Calculated properties

[DFT (r2SCAN)] Cu2GeS3 (copper germanium sulphide) (Imm2, No. 44): density of states within about 0.4 eV of the Fermi level = 0.108 states/eV per atom
[LAK] Hf2Sn (I4/mcm): density of states within about 0.4 eV of the Fermi level = 0.363 states/eV per atom
[DFT (r2SCAN)] HfFeIr2Co2AlGa (Pm), 2 + 2 superlattice: density of states within about 0.4 eV of the Fermi level = 0.208 states/eV per atom, spin polarisation near the Fermi level = 82.32 %, largest spin moment on one atom = 3.212 μB
[DFT-LDA] MoWN2 (P-6m2), 1 + 1 superlattice: density of states within about 0.4 eV of the Fermi level = 0.520 states/eV per atom
[DFT (PBEsol)] ordered MnAl0.5In0.25Ga0.25 (P4/mmm, No. 123), (1+1) SL: density of states within about 0.4 eV of the Fermi level = 0.559 states/eV per atom, spin polarisation near the Fermi level = -35.10 %, largest spin moment on one atom = 2.412 μB, magnetocrystalline anisotropy (positive for an easy axis) = 0.142 meV/atom, magnetocrystalline anisotropy per volume (positive for an easy axis) = 1.677 MJ/m³, orbital moment of the most magnetic element = 0.023 μB
[HSE12s] VMoNi4 (Pmmm), 1 + 1 superlattice: density of states within about 0.4 eV of the Fermi level = 0.518 states/eV per atom
[LDA+SOC] Y2CdAg (Fm-3m, No. 225): density of states within about 0.4 eV of the Fermi level = 1.000 states/eV per atom
[rev-vdW-DF2] Cu3Ag3Al2 (Pmm2, No. 25), (1+1) SL: density of states within about 0.4 eV of the Fermi level = 0.311 states/eV per atom
[r2SCAN+rVV10] HfTiRhAu3 (P4mm, No. 99), (2+2) SL: density of states within about 0.4 eV of the Fermi level = 0.525 states/eV per atom
[DFT (PBEsol)] FePd5 (Cmmm, No. 65): density of states within about 0.4 eV of the Fermi level = 0.998 states/eV per atom, spin polarisation near the Fermi level = -30.60 %, largest spin moment on one atom = 3.277 μB
[MS-B86bl] TiWRu6Al4 (Pmmm, No. 47), (1+1) SL: density of states within about 0.4 eV of the Fermi level = 0.472 states/eV per atom
[DFT (r2SCAN)] Cu2AuGaS4 (I-42m): density of states within about 0.4 eV of the Fermi level = 0.569 states/eV per atom
[WC] TiVB2 (Amm2, No. 38), (1+1) SL: density of states within about 0.4 eV of the Fermi level = 0.449 states/eV per atom
[PBEsol+SOC] TaCoNiAl (F-43m), 1 + 1 superlattice: density of states within about 0.4 eV of the Fermi level = 0.877 states/eV per atom
[DFT-LDA] Ta4FeP (P4/mcc, No. 124): density of states within about 0.4 eV of the Fermi level = 0.851 states/eV per atom
[DFT (PBEsol)] SrPtSn2Ge (I4mm, No. 107): density of states within about 0.4 eV of the Fermi level = 0.294 states/eV per atom